DFT results

Ag2SeI6 in C2/m, No. 12 was studied in DFT-HSE06, where its calculated direct band gap equals 1.27 eV.